Formula  Case  Functional  Remark  Thermodynamically stable charge state for E$_{F}$ at the GaN valence band maximum [e]  Favored charge state under n-type-limit conditions, E$_{F}$ = E$_{C}$ of GaN [e]
an N vacancy with added H near the interface of Si3N4 on the polar faces of GaN  1.2 Å into the amorphous Si3N4 from interface 1, the Ga face, (0001), of GaN against Si3N4  TASK  one site in one model; shallow levels aren't counted; the passivant doesn't stay bonded at the defect  2  0.00